MnCoGe$_{2}$ (manganese cobalt germanide) (P6/mmm), Pd$_\text{Co}$ defect, 1 in 9 / DFT (PBEsol) / lattice parameter along the a axis 4.993 angstrom / unit cell dimension c 7.851 angstrom / average distance from the dopant site to its 10 nearest neighbors 2.546 angstrom / relative variation of the volume per atom 1.626 %